Formula & Space group & Theory & Crystallographic density D$_x$ [g/cc] & Formation energy with respect to competing phases [meV per atom] & Atomization energy per atom [eV/atom] & N(E$_F$) [per eV per atom] \\
\hline
LaPdSn$_3$ & I4mm & r2SCAN meta-GGA & 7.76 & 52 & 4.21 & 0.25 \\